Compound  Space group  System  Theory  Remark  Result
ordered inverse spinel O4SnZn2  P4122  interstitial Mo (Mo(i))  DFT (r2SCAN)  -  r_min(Mo–O), charge state q = +6 1.81 Å; r_min(Mo–O), charge state q = +5 1.91 Å
distorted-rutile NbO2  I41/a  interstitial Mo (Mo(i))  DFT (r2SCAN)  this charge state isn't settled  r_min(Mo–O), charge state q = +4 2.10 Å; r_min(Mo–O), charge state q = +2 2.10 Å
ZrSiO4  I41/amd  interstitial Mo  DFT (r2SCAN)  -  r_min(Mo–O), charge state q = +6 1.73 Å; r_min(Mo–O), charge state q = +5 1.74 Å; r_min(Mo–O), charge state q = +3 2.03 Å; r_min(Mo–O), charge state q = +2 2.08 Å; r_min(Mo–O), charge state q = +1 2.15 Å; r_min(Mo–O), charge state q = 0 2.16 Å